First-principles data

Task: estimate the r²SCAN+rVV10 result for AlB3N4 (Imm2) (under an applied pressure of 2 GPa).
Answer: longest N–neighbour distance in the first coordination sphere 1.563 Å and relative change in volume ΔV/V0 -4.660 %